Calculated properties

Compound	Space group	Case	Method	Remark	Result
Ge3SnTe4	P3m1	-	rVV10	-	electronic DOS in a window of about ±0.2 eV centered on the Fermi energy 0.101 states/eV per atom
Au4InSn3	Pmm2	-	r²SCAN+SOC	-	cell volume per atom 22 Å³ per atom
S	P3221	+0.75% uniaxial strain along [0001]	rVV10	doubtful: it relaxed to a cell whose proportions differ from the given one's by over 8%	total energy per atom referenced to zero strain 0.483 meV atom⁻¹; stress along the uniaxial loading direction (positive for tension) 0.914 GPa
Ag2BaGaMg	Imm2	-	DFT (PBEsol)	-	bulk elastic modulus 47 GPa
Sr4IrAu	P4/mmm	-	PET-OMat-S (machine-learned potential)	-	bulk elastic modulus 31 GPa
Sn2GeSi	Pmm2	at 1 GPa	DFT (LDA)	-	electronic DOS in a window of about ±0.2 eV centered on the Fermi energy 0.057 states/eV per atom
Ge4MoW	C2/m	-	DFT (PBEsol)	-	electron-phonon coupling constant λ 0.295; mean free path l_e of conduction electrons at 300 K 9.404 nm
Si2TiZr	Pmn21	-	DFT (LDA)	-	electronic DOS in a window of about ±0.2 eV centered on the Fermi energy 0.312 states/eV per atom
O2Sc3Se	Immm	-	DFT (PBEsol)	-	formation energy from the elements -2.3 eV per atom
Fe2Nb5Ta	I4/mmm	-	PBEsol+SOC	-	computed energy band gap 0.0 eV
Hf2Te6Ti	P-3m1	-	HSE06+D3(BJ)	-	computed energy band gap 0.0 eV
CaPbF6	Fm-3m	at 8 GPa	DFT (PBEsol)	-	total (electronic + ionic) dielectric constant 7